Crystal & Space group & Case & Theory & Result \\
\hline
(010)-oriented FrLi$_2$As surface & Pmmn & 17.6 Å thin film & HSE06 hybrid DFT & surface energy 0.31 J/m² \\
Hg$_2$ZnSTe$_2$ & I-4m2 & Se$_\text{S}$, 1/5 substitution & HSE06 hybrid DFT & calculated widest gap near the Fermi level 0.523 eV; calculated gap between filled and empty levels 0.523 eV \\
MnGa & R-3m & Re$_\text{Mn}$ (site 1 of 3), 1/13 substitution & PBEsol+DMFT & largest lasting moment of a d shell in the paramagnet 3.004 μB; largest instantaneous moment of a d shell 3.299 μB \\
(110)-oriented ScNi$_5$Al$_4$ surface & P4/mmm & 8.2 Å thin film & PET-OMat-S (machine-learned potential) & surface energy 1.43 J/m² \\
AgCuNiSn & P2$_1$/m & - & r2SCAN meta-GGA & shortest distance between two atoms 2.576 Å \\
Pd4CuGaAs & P4/mmm & neutral Pd-on-Ga antisite, 28-atom cell, from the pure elements & r2SCAN meta-GGA & formation energy 1.24 eV \\
(11-20)-oriented BaMg$_2$Au surface & R3m & 4.8 Å thin film & r2SCAN meta-GGA & density of states within about 0.2 eV of the Fermi level 0.666 states/eV per atom \\
La$_5$Ag$_2$Sn & I4/mcm & neutral V$_\text{La}$ (14-fold site), 32 atoms/cell & r2SCAN+SOC & density of states within about 0.4 eV of the Fermi level 1.200 states/eV per atom \\
Tl2HSBr & - & (100) film, about 12 Å thick (on the ordered crystal's own axes), with Cs for the outermost Tl & mTASK & calculated band gap 3.65 eV \\
TaWMo$_3$S$_{10}$ & Cm & - & r2SCAN meta-GGA & density of states within about 0.4 eV of the Fermi level 0.220 states/eV per atom \\
Ca$_2$Cu$_4$PtGe$_3$ & C222 & Al$_\text{Ge}$ (4-fold site), 1/9 substitution & DFT (PBEsol) & density of states within about 0.4 eV of the Fermi level 0.402 states/eV per atom \\
Sr$_2$RhCoSi$_2$ & P-4m2 & - & DFT-LDA & density of states within about 0.4 eV of the Fermi level 0.572 states/eV per atom \\